Simulation summary

DFT (PBE) predicts that Sb substituting for Te (site 5 of 5) in Mg2Cd3Te5 [P1] (1 in 15) (remark: doubtful: the moment doesn't fit the electron count, so bands are partly filled on this k-mesh) has a total spin magnetic moment of the cell of 0.555 Bohr magnetons and a largest local spin magnetic moment μ_spin of 0.084 Bohr magnetons. DFT (PBEsol) gives a Si-for-As substitution (Si_As) in lithium hexafluoroarsenate(V) [R-3] (1-in-4 replacement) a total spin magnetic moment of the cell of 1 Bohr magnetons and a largest local spin magnetic moment μ_spin of 0.145 Bohr magnetons. DFT (PBE) predicts that the neutral Ge vacancy (V_Ge) (site 1 of 2) in ordered Hf0.5Zr0.5GeO4 [I-4] (simulation box of 24 atoms) has a total spin magnetic moment of the cell of 3.999 Bohr magnetons and a largest local spin magnetic moment μ_spin of 0.589 Bohr magnetons. DFT (PBEsol) predicts that a Nb-for-Ti substitution (Nb_Ti) in LiLaTi2O6 [Pmm2] (1-in-8 replacement) (remark: doubtful) has a total spin magnetic moment of the cell of 0.449 Bohr magnetons and a largest local spin magnetic moment μ_spin of 0.044 Bohr magnetons. r²SCAN+D3(BJ) gives As substituting for Se in SnSSe [P63mc] (under +0.75% of biaxial strain in the (0001) plane (on the ordered crystal's own axes), 1 in 8) (remark: doubtful: the moment doesn't fit the electron count, so bands are partly filled on this k-mesh) a total spin magnetic moment of the cell of 0.843 Bohr magnetons and a largest local spin magnetic moment μ_spin of 0.179 Bohr magnetons. LAK gives a F-for-O substitution (F_O) in disodium molybdate [I4_1/amd] (1-in-16 replacement) a total spin magnetic moment of the cell of 1 Bohr magnetons and a largest local spin magnetic moment μ_spin of 0.722 Bohr magnetons. DFT (PBEsol) predicts that the neutral Ge vacancy (V_Ge) in rutile germanium(IV) oxide (simulation box of 24 atoms) (remark: doubtful: the moment doesn't fit the electron count, so bands are partly filled on this k-mesh) has a total spin magnetic moment of the cell of 3.664 Bohr magnetons and a largest local spin magnetic moment μ_spin of 0.501 Bohr magnetons. PBEsol+D3 predicts that a Pb-for-In substitution (Pb_In) (site 1 of 2) in ordered In0.5Ga0.5S0.25Se0.75 [P3m1] (12.5% Pb-doped) (remark: doubtful: the moment doesn't fit the electron count, so bands are partly filled on this k-mesh) has a total spin magnetic moment of the cell of 0.685 Bohr magnetons and a largest local spin magnetic moment μ_spin of 0.168 Bohr magnetons.